Simulation summary

Q: What does DFT-HSE06 give for a neutral selenium-on-tellurium antisite in a sheet of In2SSeTe (35-atom cell)?
A: The calculated energy of the lowest unoccupied state relative to the highest occupied state is 0.131 eV.

Task: estimate the rVV10 result for substitutional scandium on the tungsten site (next to 6 Se) in W3MoSe3Te5 (P3m1) (1 in 9).
Answer: calculated energy of the lowest unoccupied state relative to the highest occupied state 0.000 eV

Q: What does DFT-PBEsol give for P substituting for S (next to 4 Pb and 2 Sn) in Pb7SnS6Se2 (P2/m) (1 in 12)?
A: The calculated energy of the lowest unoccupied state relative to the highest occupied state is 0.000 eV.

Task: estimate the DD-RSH-CAM result for substitutional phosphorus on the oxygen site (2-fold site) in copper metasilicate (Pmma) (1 in 18) (remark: not the ground state).
Answer: calculated energy of the lowest unoccupied state relative to the highest occupied state 2.866 eV, net μ_spin per cell 7 Bohr magnetons and maximum local spin moment 0.929 Bohr magnetons

Task: estimate the DFT (LDA) result for LaCoC2 (Cc).
Answer: calculated energy of the lowest unoccupied state relative to the highest occupied state 0.000 eV

Q: What does DFT-HSE06 give for substitutional silver on the tin site (7-fold site) in Ru3Sn7 (Im-3m) (1 in 28)?
A: The calculated energy of the lowest unoccupied state relative to the highest occupied state is 0.000 eV.

Task: estimate the optB86b-vdW result for substitutional mercury on the aluminum site (15-fold site) in Fe3Al2Si3 (P-1) (1 in 8).
Answer: calculated energy of the lowest unoccupied state relative to the highest occupied state 0.000 eV

Task: estimate the DFT-HSE06 result for C (P6/mmm).
Answer: calculated energy of the lowest unoccupied state relative to the highest occupied state 0.000 eV

Q: What does vdW-DF-C09 give for Hg substituting for Ga (site 3 of 3) in InGa3Te4 (P63mc) (1 in 18)?
A: The calculated energy of the lowest unoccupied state relative to the highest occupied state is 0.000 eV.

Task: estimate the DFT-r2SCAN result for As substituting for S in Ag2HgSnS2Se2 (C2) (1 in 8).
Answer: calculated energy of the lowest unoccupied state relative to the highest occupied state 0.000 eV

Task: estimate the DFT-r2SCAN result for Ga3BNP3 (Amm2).
Answer: calculated energy of the lowest unoccupied state relative to the highest occupied state 0.041 eV

Q: What does DFT-HSE06 give for substitutional scandium on the magnesium site in layered hexagonal MgMoN2 (1 in 8)?
A: The calculated energy of the lowest unoccupied state relative to the highest occupied state is 0.000 eV.

Task: estimate the DFT-PBEsol result for substitutional fluorine on the oxygen site (site 1 of 3) in Ba5Co5O14 (P-3m1) (1 in 14).
Answer: calculated energy of the lowest unoccupied state relative to the highest occupied state 0.000 eV

Q: What does DFT-HSE06 give for substitutional phosphorus on the tin site in cubic dicalcium stannide (Fm-3m) (1 in 8)?
A: The calculated energy of the lowest unoccupied state relative to the highest occupied state is 0.000 eV.

Task: estimate the DFT-HSE06 result for substitutional vanadium on the germanium site in Ga2GeO5 (Pnnm) (1 in 4).
Answer: calculated energy of the lowest unoccupied state relative to the highest occupied state 2.952 eV and net μ_spin per cell 1 Bohr magnetons

Q: What does DFT (LDA) give for substitutional germanium on the antimony site in Sb2STe2 (R-3m) (1 in 14)?
A: The calculated energy of the lowest unoccupied state relative to the highest occupied state is 0.000 eV.

Q: What does PBEsol+D3(BJ) give for a neutral gallium monovacancy (site 5 of 7) in Ga7NP2As4 (P1) (28-atom cell)?
A: The calculated energy of the lowest unoccupied state relative to the highest occupied state is 0.000 eV.

Task: estimate the DFT (LDA) result for substitutional indium on the germanium site (site 12 of 12) in ordered Sn0.0625Ge0.75Si0.1875 (Pm) (1 in 24).
Answer: calculated energy of the lowest unoccupied state relative to the highest occupied state 0.000 eV

Task: estimate the DD-RSH-CAM result for a neutral hydrogen interstitial in BaRhO6I (P312) (27-atom cell).
Answer: calculated energy of the lowest unoccupied state relative to the highest occupied state 2.687 eV, net μ_spin per cell 1 Bohr magnetons and maximum local spin moment 0.212 Bohr magnetons

Q: What does DFT-HSE06 give for a neutral Ga-on-Sb antisite (site 6 of 6) in Ga2Al2AsSb3 (Cm) (48-atom cell)?
A: The calculated energy of the lowest unoccupied state relative to the highest occupied state is 0.000 eV.

Q: What does PBE0 give for RaCuB2O5 (C2)?
A: The calculated energy of the lowest unoccupied state relative to the highest occupied state is 4.650 eV and the maximum local spin moment is 0.758 Bohr magnetons.

Q: What does DSH give for substitutional fluorine on the oxygen site (3-fold site) in SrMgS2O8 (R-3) (1 in 24)?
A: The calculated energy of the lowest unoccupied state relative to the highest occupied state is 5.651 eV, the net μ_spin per cell is 1 Bohr magnetons and the maximum local spin moment is 0.167 Bohr magnetons.

Q: What does DFT-HSE06 give for substitutional magnesium on the indium site (site 4 of 6) in In6PAs4Sb (P3m1) (1 in 18)?
A: The calculated energy of the lowest unoccupied state relative to the highest occupied state is 0.000 eV.

Q: What does TM give for Sn substituting for Bi in Ba2SrNBi (P2/m) (1 in 6)?
A: The calculated energy of the lowest unoccupied state relative to the highest occupied state is 0.000 eV.